Simulation summary

According to r2SCAN+rVV10, C4H7AgN2O3 in C222_1 has a hole mass (along a) of 1.2 m_e and a hole mass (along b) of 12 m_e.
At the DFT (r2SCAN) level, chalcopyrite MgSiAs2 in I-42d shows a hole mass (in the ab plane) of 0.56 m_e and a hole mass (along c) of 0.27 m_e.
At the r2SCAN+U level, RaMnO2 in P3_121 shows a hole mass (in the ab plane) of 6.9 m_e and a hole mass (along c) of 20 m_e.
At the r2SCAN+U level, Fe2VO4 in C2/m shows a hole mass (at 3° from the normal to the bc plane) of 2.9 m_e, a hole mass (along b) of 7.6 m_e and a hole mass (at 3° from c) of 10 m_e.
According to DFT (r2SCAN), NaLuSiO4 in Pnma has a hole mass (along b) of 2.3 m_e, a hole mass (along a) of 7.1 m_e and a hole mass (along c) of 9.9 m_e.
According to r2SCAN+rVV10, C4H12Cl3N4O2Rh in P-1 has a hole mass (at 3° from [01−1]) of 5.1 m_e, a hole mass (at 4° from [011]) of 6.4 m_e and a hole mass (at 4° from the normal to the bc plane) of 16 m_e.
According to DFT (r2SCAN), BiCd3GaO6 in R3m has a hole mass (in the ab plane) of 1.4 m_e.
According to r2SCAN+rVV10, Ba2SnP2 in P2_1/c has a hole mass (along b) of 0.80 m_e, a hole mass (at 14° from the normal to the bc plane) of 0.85 m_e and a hole mass (at 14° from c) of 1.1 m_e.
At the DFT (r2SCAN) level, Cs3K2HgF9 in P-3m1 shows a hole mass (in the ab plane) of 9.0 m_e and a hole mass (along c) of 23 m_e.
At the DFT (r2SCAN) level, Na3NdBi2S6 in C2/m shows a hole mass (along a) of 0.47 m_e, a hole mass (along b) of 0.78 m_e and a hole mass (normal to the ab plane) of 2.1 m_e.
At the r2SCAN+rVV10 level, Cd(NH2)I in Pmma shows a hole mass (along a) of 0.43 m_e, a hole mass (along b) of 0.75 m_e and a hole mass (along c) of 4.0 m_e.
At the r2SCAN+rVV10 level, CsRbAgP in P2_1/m shows a hole mass (at 12° from a) of 1.4 m_e, a hole mass (along b) of 2.7 m_e and a hole mass (at 12° from the normal to the ab plane) of 4.0 m_e.